| Compound | Symmetry | Theory | Volume [Å³/atom] |
|---|---|---|---|
| TaNb3P4 | C2/m | r2SCAN | 16 |